Computed values

When a S substitutional on Br (S_Br) (site 2 of 2) in orthorhombic Fr5AuBr4 [Fmmm] (1/12 substitution) is calculated with DFT-HSE06 (remark: doubtful: the run may have ended in a false, metastable or unconverged electronic or spin state), the ΔE_sub is 3.02 eV.